Task: estimate the rev-vdW-DF2//r²SCAN+rVV10 result for 1,3-dimethylimidazol-2-ylidene adsorbed on amorphous SiO2 with 2.1 OSiMe3 and 2.1 OH per nm² (coverage 0.69 per nm², reacted: C5H9N2 (with H from the surface, unbound)) (remark: not checked against measurements; one small patch, and a learned potential made the glass; the surface is metastable, as it has a lower form; other products may be lower).
Answer: adsorption energy of the reacted state relative to the gas-phase molecule (negative if exothermic) -1.60 eV

Task: estimate the RPBE-D3//r²SCAN+rVV10 result for RuO4 adsorption on Si(100)-2×1 with a single Cl on each atom of every dimer (coverage 0.85 per nm², reacted: split into Ru (on Si) and 4 × O (on Si), 4 Ru-O bonds opened) (remark: not checked against measurements; other products may be lower).
Answer: adsorption energy of the reacted state relative to the gas-phase molecule (negative if exothermic) -4.79 eV